Computed values

Within CCSD(T)//ωB97X-D3(BJ), the gas-phase dissociative electron attachment e⁻ + BMe2(NSi2H6) → BMe2⁻ + NSi2H6 (remark: not checked against measurements) is found to have an Eth (thermochemical, 0 K) of 5.67 eV.
Within B2GP-PLYP-D3(BJ)//ωB97X-D3(BJ), TiCl2(OH)⁻ formation through loss of neutral OH in DEA to gaseous TiCl2(OH)2 (remark: not checked against measurements; a structure keeps a stray imaginary mode) is found to have an Eth (thermochemical, 0 K) of 3.15 eV.
the gas-phase dissociative ionization e⁻ + Si(CF3)F2 → Si(CF3)F + F⁺ + 2 e⁻ was studied in ωB97M-V//ωB97X-D3(BJ) (remark: not checked against measurements), where its Eth (thermochemical, 0 K) equals 22.26 eV.
Within B2GP-PLYP-D3(BJ)//ωB97X-D3(BJ), the gas-phase dissociative ionization e⁻ + Ru(allyl)Br → Ru(allyl) + Br⁺ + 2 e⁻ (remark: not checked against measurements) is found to have an Eth (thermochemical, 0 K) of 15.25 eV.
Within ωB97M-V//ωB97X-D3(BJ), the gas-phase dissociative ionization e⁻ + P(OMe)3 → P(OMe)2⁺ + OCH3 + 2 e⁻ (remark: not checked against measurements) is found to have an Eth (thermochemical, 0 K) of 10.30 eV.
the PH3⁺ + ZrF4 + 2e⁻ fragmentation channel of gas-phase ZrF4(PH3) under electron impact was studied in PBE0-D3(BJ)//ωB97X-D3(BJ) (remark: not checked against measurements), where its Eth (thermochemical, 0 K) equals 10.10 eV.
free-electron capture by gas-phase B2(OH)4 with loss of neutral B(OH)2 to form B(OH)2⁻ (parent molecule: tetrahydroxydiboron) was studied in B2GP-PLYP-D3(BJ)//ωB97X-D3(BJ) (remark: not checked against measurements), where its Eth (thermochemical, 0 K) equals 3.90 eV.
the electron-attachment-induced fragmentation of vapor-phase SiHFClI into SiFClI⁻ and neutral H was studied in PBE0-D3(BJ)//ωB97X-D3(BJ) (remark: not checked against measurements), where its Eth (thermochemical, 0 K) equals 0.78 eV.
Within ωB97M-V//ωB97X-D3(BJ), the gas-phase dissociative ionization e⁻ + AlH(OEt) → Al(OEt) + H⁺ + 2 e⁻ (remark: not checked against measurements) is found to have an Eth (thermochemical, 0 K) of 14.74 eV.
Within CCSD(T)//ωB97X-D3(BJ), the CN⁺ + CH2F + 2e⁻ fragmentation channel of gas-phase CH2FCN under electron impact (parent molecule: fluoroacetonitrile) is found to have an Eth (thermochemical, 0 K) of 18.91 eV.
the gas-phase dissociative ionization e⁻ + Zr(iPr)Cl3 → ZrCl3⁺ + iPr + 2 e⁻ was studied in r2SCAN-D4//ωB97X-D3(BJ) (remark: not checked against measurements), where its Eth (thermochemical, 0 K) equals 10.26 eV.
Within B2GP-PLYP-D3(BJ)//ωB97X-D3(BJ), the gas-phase dissociative ionization e⁻ + InMe2(OPh) → InMe2⁺ + OPh + 2 e⁻ (remark: not checked against measurements; spin-contaminated) is found to have an Eth (thermochemical, 0 K) of 8.89 eV.